DFT (PBE) gives Pd2CaGe2 (I4/mmm) ((001) plane strained biaxially by +3%, remaining dimensions unchanged) a DOS near E_F (about ±0.2 eV) of 0.543 states/eV per atom, a strain energy per atom of 15.82 meV atom⁻¹ and a mean in-plane stress σ_∥ (positive = tensile) of 4.387 GPa. r2SCAN+rVV10 gives L12 TaCo3 (Pm-3m) (+0.75% biaxial strain in the (110) plane) a DOS near E_F (about ±0.2 eV) of 0.710 states/eV per atom and a Fermi velocity averaged over the Fermi surface of 3.002 10⁵ m/s. DFT (PBEsol) predicts that ZnNa2Br4 (Pnma) ((001) in-plane biaxial strain of -0.8%) has an average electron effective mass of 0.35 mₑ. r2SCAN meta-GGA predicts that Mo2VSc (P2/m) (remark: without LO-TO splitting) has an ω_max(Γ) of 297 cm-1. PBE+U gives HgMnK2F6 (I4/mmm) a magnetization M of 0.00 Bohr magnetons per atom. PET-OMat-S+D3(BJ) (machine-learned potential) predicts that Zn2SSe (P3m1) (remark: without LO-TO splitting) has an ω_max(Γ) of 332 cm-1. r2SCAN meta-GGA predicts that AlGa3P4 (R3m) has a hole conductivity effective mass (directional harmonic mean) of 0.256 mₑ. r2SCAN meta-GGA predicts that ferroelectric NbLiO3 has a computed minimum direct energy gap of 4.000 eV. Experiment gives it a smallest direct gap of 3.8 eV (single crystal, optical absorption). PW91 gives cubic SrVO3 (Pm-3m) (+0.5% biaxial strain in the (111) plane) a DOS near E_F (about ±0.2 eV) of 0.321 states/eV per atom and a highest spin magnetic moment among all atomic sites of 0.000 Bohr magnetons. mBJ predicts that GaLiO2 (P4/mmm) has a computed minimum direct energy gap of 3.716 eV. When GaLiO2 (orthorhombic, Pna21) is measured, the band gap is 5.6 eV. DFT (PBE) predicts that WGa3In3O12 (R3) has an atomic volume of 11.8 Å^3/atom. PBE+D3(BJ) gives ReSSe (P-3m1) a B_0 of 54 GPa.